Simulation summary

When an ordered monolayer of the thiol C11H24OS (R-SH → RS* + H*, R = 11-hydroxyundecyl, H* on a surface anion) on unpassivated (110) face of rutile-structured TiO<sub>2</sub> is calculated with r2SCAN+rVV10 on rev-vdW-DF2 geometries (remark: not checked against measurements; sensitive to the slab's thickness; a small difference, which magnifies errors; at one density or more, not every molecule is bonded to the surface; at one density or more, protons moved, so the layer isn't quite the equation's product), the grafting energy per additional molecule between grafting densities of 3.49 and 5.23 nm⁻² (negative = favourable) is -1.1 eV. When an ordered monolayer of the phosphonic acid C12H11O3P (R-PO(OH)2 → RPO3H* + ½ H2, R = biphenyl-4-yl) on clean Pt(111) is calculated with BEEF-vdW on rev-vdW-DF2 geometries (remark: not checked against measurements; a small difference, which magnifies errors), the grafting energy per additional molecule between grafting densities of 3.75 and 4.28 nm⁻² (negative = favourable) is 0.9 eV.